| Crystal | Symmetry | System | Theory | Remark | Ionization energy [eV] |
|---|---|---|---|---|---|
| GaAlAs2 | Pmn21 | (100) face, 6.1 Å film | DFT-LDA | - | 5.45 |
| vacancy-ordered double perovskite Cs2TeCl6 | - | (111) face, 6.2 Å film | DFT (PBE) | - | 6.13 |
| Pt2Pd2Se4TeS3 | - | sheet | PBE0@PBE | doubtful | 6.45 |
| Te2GeO6 | P21/c | (010) surface, 13.7 Å film | HSE06@PBE | - | 7.85 |
| BiSbSeTe2 | - | sheet | HSE06@PBE | - | 5.42 |
| InBAs2 | R3m | (11-20) face, 7.5 Å film | DFT-LDA | - | 5.00 |
| ScInN2 | R-3m | (11-20) face, 6.6 Å film | DFT (PBE) | - | 4.35 |
| KO3Cl phase II | - | (11-20) face, 5.7 Å film | r2SCAN meta-GGA | - | 6.89 |
| Ga2Te5 | I4/m | (100) face, 11.8 Å film | HSE06@PBE | - | 5.89 |
| SrLaGaO4 | I4mm | (100) face, 5.8 Å film | LAK | - | 4.52 |
| SiSSe | P3m1 | sheet, 5 layers | r2SCAN+rVV10 | doubtful | 6.26 |
| SnSi2Ge3 | P3m1 | (11-20) face, 4.1 Å film, hydrogen-capped | DFT (PBEsol) | - | 4.96 |